Formula	Symmetry	System	Functional	Remark	Result
(01-12) CuSbS3 surface	R-3	S termination above Sb	r2SCAN+rVV10	-	filled surface states above valence top 0.40 eV; tensile surface stress averaged over directions 0.2 N/m
(101) MgVF6 surface	P-1	F termination above 2 F	r2SCAN+U	-	filled surface states above valence top 0.27 eV; tensile surface stress averaged over directions 0.1 N/m
(001) Ba2GdCl7 surface	P2_1/c	Cl termination above Ba, Cl and Cl	r2SCAN+rVV10	-	filled surface states above valence top 0.34 eV; tensile surface stress averaged over directions 0.5 N/m
(001) monoclinic BaMo2TeO9 surface	-	O termination above Te	r2SCAN meta-GGA	-	filled surface states above valence top 0.10 eV; tensile surface stress averaged over directions 0.5 N/m
(110) Cs3MnF7 surface	P4/mbm	half a layer of Cs2F2 termination above Cs	r2SCAN+U	-	filled surface states above valence top 0.13 eV; tensile surface stress averaged over directions 0.1 N/m
rankinite (Ca3Si2O7)	-	(010) face, Ca termination above Ca, Ca and 3 O	r2SCAN meta-GGA	-	filled surface states above valence top 0.27 eV; empty surface states below conduction bottom 0.51 eV; tensile surface stress averaged over directions -0.2 N/m
(100) BaMnBiF surface	P4/nmm	BaMnBiF termination above BaMnBiF	r2SCAN+rVV10	-	filled surface states above valence top 0.27 eV; tensile surface stress averaged over directions 0.0 N/m
KCdZn2(BO3)2F	P-31c	(10-10) surface, ending in Zn2F (out of Zn2B2O2F) over 2 O, B2O2 (out of Zn2B2O2F) and 2 O	r2SCAN meta-GGA	-	filled surface states above valence top 0.36 eV; tensile surface stress averaged over directions 0.6 N/m
Ga2AlVO6	C2/c	(110) surface, ending in O over V	r2SCAN+U	-	filled surface states above valence top 0.65 eV; tensile surface stress averaged over directions 0.8 N/m
CuZn2(AsO4)2	P-1	(11-1) surface, ending in O over O and ZnO	r2SCAN meta-GGA	-	filled surface states above valence top 0.65 eV; tensile surface stress averaged over directions 1.0 N/m
Ba2P7Cl	P21/m	(100) surface, ending in Cl over Ba and 2 P	r2SCAN+rVV10	-	filled surface states above valence top 0.11 eV; tensile surface stress averaged over directions -0.1 N/m
(100) SnF4 surface	I4_1/amd	F termination above SnF2	r2SCAN meta-GGA	-	filled surface states above valence top 0.45 eV; tensile surface stress averaged over directions -1.1 N/m
(110) Sc2MoO6 surface	P4_2/mnm	O termination above 2 O	r2SCAN meta-GGA	-	filled surface states above valence top 0.34 eV; empty surface states below conduction bottom 0.22 eV; tensile surface stress averaged over directions 0.3 N/m
(11-20) Ba3ZnTiWO9 surface	P6_3mc	2 O termination above O	r2SCAN meta-GGA	-	filled surface states above valence top 0.18 eV; tensile surface stress averaged over directions 0.2 N/m
(110) pyrochlore Ho2Sn2O7 surface	-	half a layer of O termination above half a layer of HoSn, half a layer of O and HoSnO3	r2SCAN meta-GGA	4f levels left out	filled surface states above valence top 0.33 eV; empty surface states below conduction bottom 0.65 eV; tensile surface stress averaged over directions 2.1 N/m
(11-20) K2Sn(NH2)6 surface	R-3	H termination above H, H, N, H, H, 2 N and H	r2SCAN meta-GGA	-	filled surface states above valence top 0.21 eV; tensile surface stress averaged over directions 0.1 N/m
(010) monoclinic MnSO3·3H2O surface	-	O (out of O2H) termination above H, H, OH (out of O2H) and S	r2SCAN+U+rVV10	-	filled surface states above valence top 0.18 eV; empty surface states below conduction bottom 0.77 eV; tensile surface stress averaged over directions 0.4 N/m
(10-10) LaScTeO6 surface	P-31c	Sc (out of ScTe) termination above 2 O, 2 O, Te (out of ScTe) and 2 O	r2SCAN meta-GGA	-	filled surface states above valence top 0.37 eV; empty surface states below conduction bottom 0.29 eV; tensile surface stress averaged over directions 0.4 N/m
(10-1) C16H20Cl2FeMnN6O2 surface	P-1	3 H termination above H	r2SCAN+rVV10	-	filled surface states above valence top 0.10 eV; tensile surface stress averaged over directions 0.0 N/m
(01-12) ordered Mg0.5Cd0.5O surface	R-3m	O termination above MgCd	r2SCAN meta-GGA	-	filled surface states above valence top 0.77 eV; tensile surface stress averaged over directions 0.1 N/m
(11-1) ZnPdF5 surface	C2/c	Zn termination above 2 F	r2SCAN meta-GGA	-	filled surface states above valence top 0.63 eV; tensile surface stress averaged over directions -0.8 N/m
(10-1) NaCr3O8 surface	C2/m	2 O termination above 2 O and Cr	r2SCAN+U	-	filled surface states above valence top 0.36 eV; tensile surface stress averaged over directions 0.2 N/m
(010) Si2ON2 surface	Cmc2_1	2 N termination above 2 Si	r2SCAN meta-GGA	-	filled surface states above valence top 0.38 eV; empty surface states below conduction bottom 1.47 eV; tensile surface stress averaged over directions 0.8 N/m
(001) LaSb3O9 surface	Cmcm	half a layer of LaO termination above O	r2SCAN meta-GGA	-	filled surface states above valence top 0.25 eV; empty surface states below conduction bottom 0.22 eV; tensile surface stress averaged over directions -0.1 N/m